We ran r2SCAN+rVV10 on AgRuF6 (R-3) and found that its volume is 13.9 Å³/atom. When Co2O(PO4) (P1) is calculated with r2SCAN+U, the formation energy is -1.69 eV/atom.